Computed values

crystal & symmetry & functional & result \\
\hline
orthorhombic ZnY$_{2}$BaO$_{5}$ & Pnma, #62 & r2SCAN & elastic stiffness C11 246 GPa; elastic stiffness C12 71.5 GPa; elastic stiffness C13 100 GPa; elastic stiffness C22 301 GPa; elastic stiffness C23 70.1 GPa; elastic stiffness C33 216 GPa \\
orthorhombic ordered NiSeBr$_{0.5}$Cl$_{0.5}$ & Pmm2, #25 & r²SCAN+rVV10 & average volume of nickel atoms by Bader partitioning 10.3 Å3; average volume of selenium atoms by Bader partitioning 22.8 Å3; average volume of bromine atoms by Bader partitioning 29.2 Å3; average volume of chlorine atoms by Bader partitioning 25.4 Å3 \\
Ra4SbBr4 & C2/m & r²SCAN+rVV10 & free-carrier plasma energy without interband screening 1.72 eV; lowest principal unscreened plasma frequency 1.00 eV; lowest volume plasmon energy E$_{p}$ 1.16 eV; energy width of the transparent range above the plasmon 0.79 eV; fraction of incident sunlight absorbed by an opaque specimen 81 %; visible light transmittance of a 10 nm film 82 % \\
tetragonal SnAuPt$_{6}$ & P4/mmm, #123 & r2SCAN & electronic DOS at the Fermi energy 1.02 per eV per atom \\